* COOH adsorbed on Ir(111) precovered with 1.9 (Cp) per nm², 1.61 nm² cell: optB88-vdW//rev-vdW-DF2 (remark: the same calculation in rev-vdW-DF2 missed its lab check on clean surfaces; the layer has a lower arrangement that the search missed; the clean surface's cell may differ in width) E_ads − E_ads(clean surface), positive if weaker -0.03 eV
* atomic H adsorbed on Al-terminated RuAl(100) precovered with 2.5 acac per nm², 1.61 nm² cell, acac: acetylacetonate: rev-vdW-DF2 (remark: this method missed its lab check on clean surfaces; the clean surface's cell may differ in width) E_ads − E_ads(clean surface), positive if weaker -0.09 eV
* SiH3SiH2 adsorbate on the Si termination of Mo3Si(110) with an existing PF3 adlayer (3.7 PF3 nm⁻²), A = 1.35 nm²: rev-vdW-DF2 (remark: this method missed its lab check on clean surfaces; the layer rearranges into a higher form than its reference, and a lower one may exist; an adsorbate has partly split) E_ads − E_ads(clean surface), positive if weaker 0.73 eV
* MoCp(CO)2(NO) adsorbed on Mo(110) precovered with 9.1 CO per nm², A = 1.75 nm²: RPBE//rev-vdW-DF2 (remark: the same calculation in rev-vdW-DF2 missed its lab check on clean surfaces; an adsorbed state may be short-lived; it may split as it lands) E_ads − E_ads(clean surface), positive if weaker 2.10 eV